{"compound": "Ni4TiS4", "space_group": "I-42m", "method": "r2SCAN", "shortest Ni–S bond length [Å]": 2.17, "shortest Ti–S bond length [Å]": 2.29}
{"compound": "Fr2NiO2", "space_group": "I4/mmm", "method": "r2SCAN+U+rVV10", "shortest Ni–O bond length [Å]": 1.69, "shortest Fr–O bond length [Å]": 3.10}
{"compound": "Li2Ce2As2O", "space_group": "I4/mmm", "method": "r2SCAN", "shortest Li–O bond length [Å]": 2.14, "shortest Ce–O bond length [Å]": 2.33, "shortest Li–As bond length [Å]": 3.00}
{"compound": "HfZrSi2", "space_group": "Amm2", "method": "r2SCAN", "NN Si–Si separation [Å]": 2.43, "shortest Hf–Si bond length [Å]": 2.72, "shortest Zr–Si bond length [Å]": 2.72}
{"compound": "Nd2GeCl2", "space_group": "P-3m1", "method": "r2SCAN+rVV10", "shortest Nd–Cl bond length [Å]": 2.90, "shortest Nd–Ge bond length [Å]": 2.97}
{"compound": "CsPuBr5", "space_group": "P-1", "method": "r2SCAN+rVV10", "shortest Pu–Br bond length [Å]": 2.70, "shortest Cs–Br bond length [Å]": 3.77}
{"compound": "Hf3Cu", "space_group": "Pm-3n", "method": "r2SCAN", "NN Hf–Hf separation [Å]": 2.68, "shortest Hf–Cu bond length [Å]": 3.00}
{"compound": "Sc4Ir3Ga", "space_group": "P4/mmm", "method": "r2SCAN", "shortest Sc–Ir bond length [Å]": 2.79, "shortest Sc–Ga bond length [Å]": 2.82}